Simulation summary

Crystal	System	Theory	Result
solid Fe(C10H16NO)(C5H5) (C10H16NO has SMILES CC([c-]1ccc(CO)c1)N(C)C)	crystallizing as discrete molecules in P212121, with Z = 4 for the primitive cell	rev-vdW-DF2	mean Fe–C bond distance 2.035 Å; minimum intermolecular N–H distance 1.84 Å; minimum intermolecular C–H distance 2.60 Å; minimum intermolecular O–N distance 2.83 Å
solid Fe(C10H12O)(CO)3 (C10H12O has SMILES CC(=O)C=CC1=CCCC=C1)	P21/c molecular crystal with 4 formula units in the primitive unit cell	rev-vdW-DF2	mean Fe–C bond distance 1.971 Å; minimum intermolecular O–H distance 2.29 Å; shortest nonbonded H...H distance between molecules 2.23 Å; minimum intermolecular C–H distance 2.82 Å; minimum intermolecular Fe–O distance 4.03 Å